Within DFT-PBEsol, Gd₂Pd₄Si₃Ge (space group Amm2, no. 38) is found to have an average distance from Ge to its 5 nearest neighbors of 2.486 Å. Within DFT-r2SCAN, Ba₂Ag₄SnGe₃ (space group Amm2, no. 38) is found to have an average distance from Ge to its 5 nearest neighbors of 2.684 Å. Within DFT-r2SCAN, Co4V2SiGe3 (space group Amm2) is found to have an average distance from Ge to its 5 nearest neighbors of 2.295 Å. Ba2Ag4Sn3Ge (space group Amm2) was studied in DFT-r2SCAN, where its average distance from Ge to its 5 nearest neighbors equals 2.672 Å. Within DFT-r2SCAN, Co₂HfSiGe (space group Cmcm, no. 63) is found to have an average distance from Ge to its 5 nearest neighbors of 2.305 Å. Co₃SiGe₃ (space group Cm, no. 8) was studied in DFT-r2SCAN, where its average distance from Ge to its 5 nearest neighbors equals 2.416 Å and its average distance from Si to its 5 nearest neighbors equals 2.357 Å.